First-principles data

LAK with a full core hole on r2SCAN geometries run on a-InGaZnO4 (cooling rate 3 K/ps), O atom (neighbours Ga at 1.93 Å (which has 4 O), Ga at 1.98 Å (5 O), Zn at 2.06 Å (4 O), In at 2.33 Å (6 O); 2.44 Å from the defect) at an O vacancy (charge 0; the missing O was bonded to 1 In, 1 Ga and 2 Zn; nearest metals Zn at 1.4 Å, Zn at 1.7 Å, In at 2.3 Å, Ga at 2.7 Å and Ga at 3.1 Å), broadening width 1 eV, energies corrected to reproduce the experimental peak in ZnO (remark: such values missed their lab check; a learned potential made the glass; includes a lasting rearrangement of the glass) finished: leading-edge position of the O K-edge XAS at σ_abs = 0.25 Mb = 532.26 eV, O K-edge XAS intensity-weighted average energy (IWAE, 528–548 eV) = 538.34 eV, O K-edge XAS peak position (1st of 3 peaks) = 533.8 eV, absorption peak position E_peak at the O K edge (peak 2 of 3) = 536.6 eV, energy position of peak 3 of 3 in the O K-edge absorption spectrum = 538.6 eV
scalar-relativistic r2SCAN run on free pair of neutral silicon and iron atoms, lowest state identified, spin-unrestricted SCF finished: expectation value of S² at a separation of 0.5 Å = 2.00, expectation value of S² at a separation of 0.6 Å = 2.01, expectation value of S² at a separation of 0.7 Å = 2.01, expectation value of S² at a separation of 0.8 Å = 2.01, expectation value of S² at a separation of 0.9 Å = 2.01, expectation value of S² at a separation of 1 Å = 0.00
r2SCAN+rVV10 run on W (110), bare, reaction MoOCl4 → MoOCl3* + Cl* at a full inhibitor layer of aniline (bound by aniline → C6H6N* + ½ H2; 2.0 per nm²), 1.48 nm² periodic slab model finished: Bader partial charge on the reacting Mo atom in the transition-state structure = 1.13 e, Bader partial charge on the reacting Cl atom in the transition-state structure = -0.61 e
PBEsol ΔSCF on r2SCAN+rVV10 geometries run on α-cristobalite SiO2(101) with 4.9 single silanols per nm², C atom (in C4H10AlO4; bonded to 3 H and C; one of 2 alike) of the adsorbed product of the step O-AlMe(OiPr)* + O3 → O-Al(OiPr)(OOOMe)* (earlier: AlMe2(OiPr) monomer binds at O-H and loses Me as CH4), coverage 0.61 per nm² (remark: not checked against measurements; the product may have lower forms) finished: ΔE_B(C 1s) vs. C bonded to 3 H and C in AlMe2(OiPr)(g) = -0.30 eV
PBEsol with a finer k-mesh on r2SCAN+rVV10 geometries run on wurtzite-type Al0.67Sc0.33N(0001) capacitor with Ti-terminated TiN(111) electrodes at zero bias, 8 cation planes thick, ordered alloy with zigzag chains of the rarer cation, at +2% biaxial strain, rock-salt TiN strained to fit the film, abrupt single-domain model (remark: the same calculation in HSE06 missed its lab check; a band edge may be pinned at the Fermi level) finished: electron barrier height for polarization directed away from the interface = 0.30 eV, φ_Bn at the interface where P points from the film into the electrode = 1.23 eV, hole Schottky barrier height with polarization pointing away from the interface = 2.27 eV, hole injection barrier at the electrode to which the polarization points = 1.34 eV
r2SCAN+rVV10//rev-vdW-DF2 run on CHNH2* decomposition to CHNH* + H* on the Si termination of C49-TiSi2(021) in the a < c < b cell setting (remark: not checked against measurements) finished: reaction energy with each species adsorbed separately = -0.30 eV
scalar-relativistic r2SCAN run on an isolated pair of neutral Zn and Cd atoms, lowest electronic state found, classical scattering by the repulsive part of the potential, Cd striking Zn at rest, by laboratory energy (remark: not checked against measurements) finished: elastic stopping cross section at 272 eV = 561 eV Å², elastic stopping cross section at 816 eV = 1070 eV Å², elastic stopping cross section at 2719 eV = 1910 eV Å², elastic stopping cross section at 8158 eV = 3070 eV Å²
TASK on r2SCAN+rVV10 geometries run on shorted MIM structure with TiC(001) plates and a (001)-oriented P4mm KNbO3 insulator, 16 cation planes thick, ending in NbO2 below and KO above, rock-salt TiC strained to fit the film, abrupt single-domain model, polarized toward the top interface (remark: the same calculation in HSE06 missed its lab check; the electrode is strained by up to 8.1%; sensitive to the k-mesh; carriers spilled into the film in r2SCAN+rVV10, so barriers and fields reflect a pinned band edge, not the interface) finished: electron barrier height for polarization directed away from the interface = 0.18 eV, φ_Bn at the interface where P points from the film into the electrode = -0.55 eV, hole Schottky barrier height with polarization pointing away from the interface = 2.25 eV, hole injection barrier at the electrode to which the polarization points = 2.99 eV